Si(100)-2×1 fully covered by H–Si–Si–OH dimers with the same orientation along the row, reaction O-H* + MoO2Cl2 → O-MoO2Cl* + HCl, 1.18 nm² cell by r2SCAN+rVV10 (remark: this method missed its lab check on barriers) → surface reaction barrier starting from the adsorbed state 0.70 eV, TS energy relative to separated reactants -0.24 eV
α-cristobalite SiO2(101) with 4.9 single silanols per nm², etch step (*O)2SiF2 + COF2(g) → (*O)SiF3 + *OCOF (COF2 breaking the Si-O back bond; once the site has reacted with 1 HF), 1.63 nm² cell by rev-vdW-DF2//r2SCAN+rVV10 (remark: r2SCAN+rVV10 missed its lab check on barriers) → E$_{act}$ (adsorbed reactants → TS) 1.85 eV, barrier height relative to the separated reactants 1.49 eV, E$_a$,rev 1.62 eV